sulfur-doped InP (F-43m) with a dopant concentration of 6.1×10²⁰ atoms/cm³ (3.12% of the phosphorus replaced) (periodic array of neutral dopants, at the undoped r2SCAN+rVV10 lattice, no spin-orbit coupling) was studied in HSE06 on r2SCAN geometries (remark: this method missed its lab check; the sampled k-points may miss some valleys), where its m*$_{opt}$ (electrons) equals 0.273 m0 and its bare free-carrier plasmon energy equals 1.76 eV. GaN (P63mc) with Si on 6.25% of the Ga sites (2.7×10²¹ cm⁻³) (periodic array of neutral dopants, at the undoped r2SCAN lattice, no spin-orbit coupling) was studied in r2SCAN (remark: the same calculation in HSE06 missed its lab check), where its m*$_{opt}$ (electrons) equals 0.656 m0 and its bare free-carrier plasmon energy equals 2.40 eV. Within r2SCAN, silicon-doped InP (F-43m) with a dopant concentration of 3.1×10²⁰ atoms/cm³ (1.56% of the indium replaced) (periodic array of neutral dopants, at the undoped r2SCAN+rVV10 lattice, no spin-orbit coupling) (remark: the same calculation in HSE06 missed its lab check; the sampled k-points may miss some valleys) is found to have a m*$_{opt}$ (electrons) of 0.260 m0 and a bare free-carrier plasmon energy of 1.27 eV. Within LAK on r2SCAN geometries, 4H-SiC (space group P6₃mc) with 1.56% of the C atoms replaced by N (7.6×10²⁰ cm⁻³) (periodic array of neutral dopants, site beside 4 Si (quasi-cubic), at the undoped r2SCAN lattice, site symmetry 3m, no spin-orbit coupling) (remark: the same calculation in HSE06 missed its lab check; another form is close in energy, and other methods may prefer it) is found to have a m*$_{opt}$ (electrons) of 0.435 m0 and a bare free-carrier plasmon energy of 1.55 eV. 4H-SiC (P63mc) doped with arsenic to 3.0×10²¹ cm⁻³ (6.25% of the silicon sites) (periodic array of neutral dopants, site beside 4 C (quasi-cubic), at the undoped r2SCAN lattice, site symmetry 3m, no spin-orbit coupling) was studied in TASK on r2SCAN geometries (remark: the same calculation in HSE06 missed its lab check; another form is close in energy, and other methods may prefer it; the band is ill-defined at some k-points), where its m*$_{opt}$ (electrons) equals 0.497 m0 and its bare free-carrier plasmon energy equals 2.90 eV. Within r2SCAN, Ge:P (Fd-3m, [P] = 8.1×10²⁰ cm⁻³, 1.85% of Ge sites) (periodic array of neutral dopants, at the undoped r2SCAN lattice, no spin-orbit coupling, conduction band edge taken at L) (remark: the same calculation in HSE06 missed its lab check; the sampled k-points may miss some valleys) is found to have a m*$_{opt}$ (electrons) of 0.184 m0 and a bare free-carrier plasmon energy of 2.47 eV. Within r2SCAN, zinc-blende SiC (3C, F-43m) containing 7.6×10²⁰ Bi atoms/cm³ in place of 1.56% of the C atoms (periodic array of neutral dopants, at the undoped r2SCAN lattice, no spin-orbit coupling) (remark: the same calculation in HSE06 missed its lab check) is found to have a m*$_{opt}$ (electrons) of 0.337 m0 and a bare free-carrier plasmon energy of 1.76 eV.